At the r2SCAN+U level, Ce3PuO4Cl4 (space group P4mm) shows an electron effective mass in the ab plane of 3.5 m_e.
At the r²SCAN level, K3O6PaSr2 (space group No. 12) shows a conduction-band effective mass along b of 13 m_e, an electron effective mass m* along a direction tilted 2° from the reciprocal axis a* of 17 m_e and an effective mass of electrons at an angle of 2° to the crystallographic c axis of 19 m_e.
According to r2SCAN+rVV10, PdSrTe (space group No. 194) has an electron effective mass in the ab plane of 0.040 m_e and an electron effective mass along the c axis of 0.60 m_e.
According to r2SCAN+U, BiMnO6SbSr (space group No. 7) has an effective mass of electrons at an angle of 11° to the crystallographic c axis of 0.53 m_e, an electron effective mass m* along a direction tilted 11° from the reciprocal axis a* of 1.5 m_e and a conduction-band effective mass along b of 6.0 m_e.
At the r²SCAN level, CaO6PbTe (space group No. 149) shows an electron effective mass in the ab plane of 0.39 m_e and an electron effective mass along the c axis of 0.57 m_e.
At the r2SCAN+rVV10 level, BiNaPb2Se4 (space group No. 10) shows a conduction-band effective mass along b of 0.099 m_e, a me* along [101] of 0.10 m_e and a me* along [10−1] of 0.44 m_e.
At the r2SCAN+rVV10 level, Br14FeZr6 (space group No. 64) shows an electron m* (∥ a) of 9.3 m_e, a conduction-band effective mass along b of 9.4 m_e and an electron effective mass along the c axis of 21 m_e.
According to r²SCAN, EuLaO5RaZn (space group No. 69) has a conduction-band effective mass along b of 7.8 m_e, an electron m* (∥ a) of 29 m_e and an electron effective mass along the c axis of 37 m_e.